With MACE-MPA-0 (machine-learned potential), we obtain for the (1 1 0) face of Ta2MoMn (P4/mmm, tetragonal) (thickness t = 11.0 Å) an E_surf of 2.60 J m⁻². With HSE06, we obtain for the (010) surface of Sc3PTe (P21/m) (7.8 Å film) (remark: doubtful: it includes the strain energy of another functional's geometry) an E_surf of 1.32 J m⁻².